Computed values

At the DFT (PBEsol) level, In8TeSeS2 (space group Pmm2) (2 + 2 superlattice) shows a heat of formation of -0.26 eV atom⁻¹.
At the DFT (PBEsol) level, MoTi4 (space group I4/m) shows a heat of formation of -0.05 eV atom⁻¹.
According to OFR2, SrCaAu2Bi2 (space group P3m1) (1 + 1 superlattice) (remark: doubtful: it includes the strain energy of another functional's geometry) has a heat of formation of -0.73 eV atom⁻¹.
At the r2SCAN meta-GGA level, Co2HfSi2 (space group I4/mmm) shows a heat of formation of -0.71 eV atom⁻¹.
At the DFT-LDA level, GeSe2 (space group I-42d) (remark: doubtful: it relaxed to a cell whose proportions differ from the given one's by over 8%) shows a heat of formation of -0.19 eV atom⁻¹. In the lab, GeSe2 (phase not stated) shows a formation enthalpy of -93.2 kJ/mol (single crystal, 298.15 K, mean of two discrepant calorimetric methods, uncertainty 12 kJ/mol, fluorine combustion).
At the SevenNet-0 (machine-learned potential) level, Pt5Ru (space group Cmmm) shows a heat of formation of 0.03 eV atom⁻¹.
At the r2SCAN meta-GGA level, Hg3ZnS2Te2 (space group P3m1) shows a heat of formation of -0.28 eV atom⁻¹.
According to r2SCAN meta-GGA, Ag4AsBi2PSr4 (space group P3m1) (1 + 1 superlattice) has a heat of formation of -0.76 eV atom⁻¹.
At the r2SCAN+D3(BJ)-ATM level, δ-AuSn shows a heat of formation of -0.14 eV atom⁻¹. In the lab, it shows a formation enthalpy of -30.5 kJ/mol (hexagonal, 298 K).
According to HSE06 hybrid DFT, BiCs2S4Sb (space group R3m) (1 + 1 superlattice) has a heat of formation of -0.71 eV atom⁻¹.
According to DFT (PBEsol), IrNbSi (space group F-43m) has a heat of formation of -0.74 eV atom⁻¹.
At the PET-OMat-S (machine-learned potential) level, Ti3Ni (space group Pm-3n) shows a heat of formation of -0.20 eV atom⁻¹.
According to DFT (PBEsol), MgFePdPt (space group Pmmm) (2 + 2 superlattice) has a heat of formation of -0.38 eV atom⁻¹.
According to SevenNet-0 (machine-learned potential), InNb2O8Sc (space group P2_1) (2 + 2 superlattice) has a heat of formation of -2.57 eV atom⁻¹.
At the PET-OMat-S (machine-learned potential) level, Au4Ba3Pd4Pt (space group C2/m) (1 + 1 superlattice) shows a heat of formation of -0.60 eV atom⁻¹.
At the DFT-LDA level, GeLa2Ni2SiSn2 (space group Amm2) (1 + 1 superlattice) (remark: doubtful: it includes the strain energy of another functional's geometry) shows a heat of formation of -0.77 eV atom⁻¹.
According to r2SCAN meta-GGA, CoS3V (space group P2_1/m) has a heat of formation of -0.82 eV atom⁻¹.
At the PET-MAD-S 1.6 (machine-learned potential) level, As2Ba2CuLi (space group C2/m) (1 + 1 superlattice) shows a heat of formation of -0.96 eV atom⁻¹.
According to vdW-DF-C09, CuMnNaSeTe (space group P3m1) (2 + 2 superlattice) (remark: doubtful: it includes the strain energy of another functional's geometry) has a heat of formation of -0.28 eV atom⁻¹.
According to SG4, AsMgP (space group C222) (2 + 2 superlattice) has a heat of formation of -0.29 eV atom⁻¹.
At the DFT (PBEsol) level, GaReSi (space group P4/nmm) shows a heat of formation of -0.37 eV atom⁻¹.
At the DFT (PBEsol) level, Al2InNP2 (space group P3m1) shows a heat of formation of -0.43 eV atom⁻¹.
According to PET-MAD-S 1.6 (machine-learned potential), BeCu2S2Se2Si (space group Amm2) (1 + 1 superlattice) has a heat of formation of -0.56 eV atom⁻¹.
According to r2SCAN meta-GGA, Al2GaInP2Sb2 (space group P1) has a heat of formation of -0.38 eV atom⁻¹.
According to PBEsol+D3(BJ), AgBa2CuSb2 (space group P-6m2) (1 + 1 superlattice) has a heat of formation of -0.74 eV atom⁻¹.
At the TPSS level, Nb3Pt2Ta3 (space group R32) (1 + 1 superlattice) (remark: doubtful: it includes the strain energy of another functional's geometry) shows a heat of formation of -0.40 eV atom⁻¹.
At the DFT (PBEsol) level, NZnZr2 (space group Cmcm) shows a heat of formation of -1.15 eV atom⁻¹.
According to HSE06 hybrid DFT, CdHgS2 (space group Cm) has a heat of formation of -0.48 eV atom⁻¹.
According to rev-vdW-DF2, AlInSe3 (space group R3m) has a heat of formation of -0.65 eV atom⁻¹.
At the PET-OMat-S (machine-learned potential) level, Sr2Fe2Bi2N (space group C2/m) (remark: not the ground state) shows a heat of formation of -0.37 eV atom⁻¹.
According to r2SCAN+rVV10, Ga2S2Te (space group I41md) has a heat of formation of -0.72 eV atom⁻¹.
According to PET-OMat-S (machine-learned potential), IrNb2PtSi2 (space group Pmc2_1) (1 + 1 superlattice) has a heat of formation of -0.84 eV atom⁻¹.